| compound | space group | method | result |
|---|---|---|---|
| orthorhombic NbCa2N3 | Cmce | r2SCAN | r2SCAN gap without the coupling 2.24 eV |
| rhombohedral Zr4AcLa3O14 | R-3m | r2SCAN | field gradient Vzz (La) -18.1 ×10²¹ V/m²; field gradient's asymmetry (La) 0.02; quadrupole coupling size (La) 90.3 MHz; highest NQR line (La) 19.3 MHz; field gradient Vzz (Ac) -22.6 ×10²¹ V/m²; field gradient's asymmetry (Ac) 0.00 |